First-principles data

With r2SCAN meta-GGA, we obtain for Te₀.₅₇Si₀.₃₈Se₀.₀₅ glass (remark: a learned potential made the glass) a static dielectric constant ε0 of 11.0. Calculations on silicon magnesium oxynitride glass (Si₀.₉₃Mg₀.₀₇O₀.₈₆₇N₀.₇₀₉) with r2SCAN with HSE06's shift (remark: a learned potential made the glass) yield a calculated Tauc band gap of 5.50 eV and a refractive index (633 nm) of 1.754. With r2SCAN+rVV10, we obtain for amorphous Ge18Te82 (remark: a learned potential made the glass) a mass per unit volume of 5.471 g/cm3, a Young's modulus E of 20.3 GPa, an average atomic coordination of 2.52, an average bond length d_avg of 2.732 Å and a formation energy E_f of 0.0839 eV atom⁻¹. Calculations on Sb₀.₄S₀.₃₇Se₀.₂₃ glass with r2SCAN with HSE06's shift (remark: a learned potential made the glass; this method failed a lab check: Tauc gap, between like materials) yield a calculated Tauc band gap of 1.64 eV. With r2SCAN meta-GGA, we obtain for amorphous Zn48Ga38Sn14 oxide (remark: a learned potential made the glass) a static dielectric constant ε0 of 12.4. Calculations on Hf₀.₅₆Ta₀.₄₄O₂.₂₂ glass with r2SCAN+rVV10 (remark: a learned potential made the glass) yield a mass per unit volume of 8.395 g/cm3, a Young's modulus E of 108 GPa, an average cation CN of 5.98, an average bond length d_avg of 2.043 Å and a formation energy E_f of -3.38 eV atom⁻¹. With r2SCAN meta-GGA, we obtain for glassy Mo₀.₇₄Ti₀.₁₇Ni₀.₀₉ (remark: a learned potential made the glass) a mass per unit volume of 8.953 g/cm3, an average atomic coordination of 12.8, an average bond length d_avg of 2.848 Å and a formation energy E_f of 0.199 eV atom⁻¹. With r2SCAN with HSE06's shift, we obtain for HfSiZrOx glass (Hf:Si:Zr = 71:16:13) (remark: a learned potential made the glass) a calculated Tauc band gap of 5.49 eV and a refractive index (633 nm) of 2.001. With r2SCAN meta-GGA, we obtain for Ta₀.₆₆Zr₀.₃₄O₂.₃₃ glass (remark: a learned potential made the glass) a static dielectric constant ε0 of 21.4. Calculations on BCH glass (atomic ratio B:C:H = 28:65:7, ρ = 3.063 g/cm³) with r2SCAN meta-GGA (remark: a learned potential made the glass) yield a static dielectric constant ε0 of 13.7. Calculations on Ge₀.₃₇Se₀.₃Te₀.₂₈Sb₀.₀₅ glass with r2SCAN with HSE06's shift (remark: a learned potential made the glass; this method failed a lab check: Tauc gap, between like materials) yield a calculated Tauc band gap of 0.791 eV. Calculations on Si₀.₆₄Al₀.₂₁Y₀.₁₅O₁.₈₂ glass with r2SCAN meta-GGA (remark: a learned potential made the glass) yield a calculated energy gap including band tails of 4.55 eV. Calculations on amorphous HfSiAlZrOx (Hf:Si:Al:Zr = 37:27:20:16) with r2SCAN with HSE06's shift (remark: a learned potential made the glass) yield a calculated Tauc band gap of 5.51 eV and a refractive index (633 nm) of 1.879. Calculations on amorphous Al50Si26Nb24 oxide with r2SCAN+rVV10 (remark: a learned potential made the glass) yield a mass per unit volume of 3.238 g/cm3, a Young's modulus E of 93.6 GPa, an average cation CN of 4.51, an average bond length d_avg of 1.788 Å and a formation energy E_f of -3.02 eV atom⁻¹. With r2SCAN with HSE06's shift, we obtain for Ge₀.₄₁Te₀.₃₂Si₀.₂₇ glass (remark: a learned potential made the glass) a refractive index (1550 nm) of 4.450. With r2SCAN+rVV10, we obtain for Al₀.₆₁Mg₀.₃₁Si₀.₀₈O₁.₃₉ glass (remark: a learned potential made the glass) a mass per unit volume of 3.045 g/cm3, a Young's modulus E of 133 GPa, an average cation CN of 4.56, an average bond length d_avg of 1.863 Å and a formation energy E_f of -3.13 eV atom⁻¹. Calculations on amorphous Hf73Y27 oxide with r2SCAN meta-GGA (remark: a learned potential made the glass) yield a static dielectric constant ε0 of 18.8. Calculations on Zn₀.₅₆Sn₀.₃In₀.₀₇Si₀.₀₇O₁.₄₁ glass with r2SCAN meta-GGA (remark: a learned potential made the glass) yield a static dielectric constant ε0 of 13.9. Calculations on La₀.₅₅Al₀.₁₇Ta₀.₁₇Ti₀.₁₁O₁.₇₂ glass with r2SCAN with HSE06's shift (remark: a learned potential made the glass) yield a calculated Tauc band gap of 4.91 eV and a refractive index (633 nm) of 2.041. Calculations on silicon boron oxynitride glass (Si₀.₇₇B₀.₂₃O₀.₈₄₆N₀.₆₉₂) with r2SCAN meta-GGA (remark: a learned potential made the glass) yield a static dielectric constant ε0 of 5.83. Calculations on amorphous Ge–As–Se (14 at.% Ge, 22 at.% As and 64 at.% Se) with r2SCAN+rVV10 (remark: a learned potential made the glass) yield a mass per unit volume of 4.233 g/cm3, a Young's modulus E of 13.8 GPa, an average atomic coordination of 2.50, an average bond length d_avg of 2.404 Å and a formation energy E_f of -0.111 eV atom⁻¹. With r2SCAN meta-GGA, we obtain for silicon boron oxynitride glass (Si₀.₆B₀.₄O₀.₇₂N₀.₇₂) (remark: a learned potential made the glass) a static dielectric constant ε0 of 5.21. Calculations on amorphous In40Al38Sn22 oxide with r2SCAN+rVV10 (remark: a learned potential made the glass) yield a mass per unit volume of 5.592 g/cm3, a Young's modulus E of 119 GPa, an average cation CN of 5.29, an average bond length d_avg of 2.022 Å and a formation energy E_f of -2.29 eV atom⁻¹. Calculations on Te₀.₃₉Sb₀.₃₈Ge₀.₂₃ glass with r2SCAN with HSE06's shift (remark: a learned potential made the glass) yield a refractive index (1550 nm) of 5.264. With r2SCAN+D3, we obtain for Se₀.₆₆Ge₀.₂₈As₀.₀₆ glass (remark: a learned potential made the glass) a calculated E_gap (excl. tail states) of 1.67 eV. Calculations on Hf₀.₇₇Nb₀.₁₆Si₀.₀₇Ox glass with r2SCAN meta-GGA (remark: a learned potential made the glass) yield a static dielectric constant ε0 of 17.9. Calculations on amorphous Sn52Zn43In5 oxide with r2SCAN with HSE06's shift (remark: a learned potential made the glass) yield a refractive index (633 nm) of 2.072. With r2SCAN+rVV10, we obtain for Se₀.₆₄Ga₀.₁₉Ge₀.₁₇ glass (remark: a learned potential made the glass) a mass per unit volume of 4.461 g/cm3, a Young's modulus E of 23.8 GPa, an average atomic coordination of 2.89, an average bond length d_avg of 2.406 Å and a formation energy E_f of -0.370 eV atom⁻¹. With r2SCAN+rVV10, we obtain for amorphous As40Se60 (remark: a learned potential made the glass) a mass per unit volume of 4.395 g/cm3, a Young's modulus E of 15.1 GPa and a formation energy E_f of -0.0329 eV atom⁻¹. Calculations on Zn₀.₄Al₀.₃₁Ga₀.₂₉O₁.₃ glass with r2SCAN with HSE06's shift (remark: a learned potential made the glass) yield a refractive index (633 nm) of 1.825. With a learned potential, we obtain for Se₀.₄₉Ge₀.₃As₀.₁₁Si₀.₁ glass a density (d) of 4.214 g/cm3, a number density of 35.48 atoms/nm³ and an average coordination number Z of 2.912. With r2SCAN meta-GGA, we obtain for Ge₀.₄Te₀.₃₄Se₀.₂₆ glass (remark: a learned potential made the glass) a static dielectric constant ε0 of 20.7.